With r²SCAN, we obtain for PtFe$_{2}$Si (No. 216) a maximum magnetic moment on an individual atom of 3.05 Bohr magnetons, a magnetization of 1.28 T, an abs(P(E$_{F}$)) of 12 % and a min(E$_{non}$-FM) − E$_{FM}$ of 114 meV per magnetic atom.
Calculations on Al$_{4}$CuFe$_{3}$ (No. 123) with r²SCAN yield a maximum magnetic moment on an individual atom of 2.19 Bohr magnetons, a magnetization of 0.00 T, an abs(P(E$_{F}$)) of 0.00 % and a min(E$_{non}$-FM) − E$_{FM}$ of -64 meV per magnetic atom.
Calculations on MoLa$_{3}$O$_{7}$ (No. 19) with r2SCAN+U yield a maximum magnetic moment on an individual atom of 0.49 Bohr magnetons, a magnetization of 0.00 T and a min(E$_{non}$-FM) − E$_{FM}$ of -22 meV per magnetic atom.
Calculations on TcHg$_{10}$CaTe$_{4}$S$_{8}$ (No. 1) with r2SCAN+rVV10 yield a maximum magnetic moment on an individual atom of 2.90 Bohr magnetons, a magnetization of 0.00 T and a min(E$_{non}$-FM) − E$_{FM}$ of -46 meV per magnetic atom.
With r2SCAN+U, we obtain for V$_{4}$In$_{3}$NiO$_{16}$ (No. 2) (remark: the magnetic order is undecided) a maximum magnetic moment on an individual atom of 1.05 Bohr magnetons, a magnetization of 0.04 T and a min(E$_{non}$-FM) − E$_{FM}$ of -1 meV per magnetic atom.
Calculations on Ta$_{2}$TiO$_{6}$ (No. 136) with r²SCAN yield a maximum magnetic moment on an individual atom of 0.90 Bohr magnetons, a magnetization of 0.00 T, an abs(P(E$_{F}$)) of 0.00 % and a min(E$_{non}$-FM) − E$_{FM}$ of -33 meV per magnetic atom.
With r²SCAN, we obtain for Th3NpO8 (I-43m) (remark: the magnetic order is undecided) a maximum magnetic moment on an individual atom of 2.69 Bohr magnetons, a magnetization of 0.20 T and a min(E$_{non}$-FM) − E$_{FM}$ of 0.0 meV per magnetic atom.
With r2SCAN+rVV10, we obtain for PtNa$_{2}$Si (No. 139) (remark: the magnetic order is undecided) a maximum magnetic moment on an individual atom of 0.01 Bohr magnetons, a magnetization of 0.01 T and an abs(P(E$_{F}$)) of 6 %.